We ran r2SCAN on AgInGa₅ (P4/mmm, tetragonal) (biaxially strained by -1.2% in the (110) plane) and found that its electronic density of states near the Fermi level (within about 0.2 eV) is 0.377 states/eV per atom, its energy relative to the unstrained structure is 0.013 meV atom⁻¹ and its direction-averaged in-plane stress σip (positive for tension) is -0.322 GPa.

We ran PBEsol on TiFe2Si (Fm-3m) and found that its V/N is 11.1 A^3/atom.